1. VPb2 in Fddd: SevenNet-l3i5 (machine-learned potential) Hill-averaged shear modulus G_H 29.12 GPa, polycrystalline Young's modulus (Hill) 76.99 GPa, Voigt-Reuss-Hill Poisson ratio ν_VRH 0.322, aggregate compressional wave velocity V_P 3.116 km s⁻¹, transverse elastic wave velocity in the polycrystal 1.597 km s⁻¹, Debye temperature Θ_D from the average sound velocity 188.5 K
2. MoW2Ge2Si4 in #42: rev-vdW-DF2 V/N 14.3 Å³ per atom
3. MgPb5Se3S3 in #123: PET-MAD-S 1.6 (machine-learned potential) formation energy per atom -0.79 eV/atom
4. MgAg2MnO4 in P2/m, -0.75% biaxial strain in the (001) plane: PBEsol net spin moment 0.38 μB per atom
5. BiInNa2I6 in #146, +0.5% biaxial strain in the (0001) plane: B3PW91 calculated energy gap 2.68 eV
6. AlCr2LaO6 in #146: r²SCAN (remark: not the ground state) formation energy per atom -2.88 eV/atom
7. LuScC3N6 in Cm: r²SCAN median ħω of optical transitions 6.836 eV
8. CoRh3Bi4S4 in R3: HSE06 calculated energy gap 0.93 eV
9. C2HgN2S2 in #12: DD-PBE0 calculated energy gap 4.36 eV
10. Fe2P2O7 in C2/m, +0.5% uniaxial strain along [010]: LDA maximum local spin moment 3.591 Bohr magnetons, E_strain 0.082 meV atom⁻¹, σ (uniaxial, tension positive) 0.437 GPa
11. FeMnGe in #59, at 8 GPa: HSE06 density of states N(E) averaged over approximately E_F ± 0.2 eV 0.404 states/eV per atom, spin polarisation near the Fermi level -18.63 %, maximum local spin moment 3.945 Bohr magnetons
12. Cu2AgSc2 in #139: HSE06 V/N 17.3 Å³ per atom
13. BiBa5AsO2 in #8: PBEsol V/N 31.7 Å³ per atom
14. La2SbSe in #227, +2.4% biaxial strain in the (001) plane, other dimensions held: PBEsol density of states N(E) averaged over approximately E_F ± 0.4 eV 0.479 states/eV per atom, E_strain 17.81 meV atom⁻¹, avg. in-plane stress (+ = tension) 3.689 GPa
15. B2Al10AsP7Sb4 in #8: r²SCAN mean distance d_avg of the 4 nearest atoms from the B site 2.206 angstrom
16. alumina in #60: PBE0 calculated energy gap 8.30 eV; vs measured: Al2O3 (sapphire, R-3c): band gap 9.0 eV (300 K)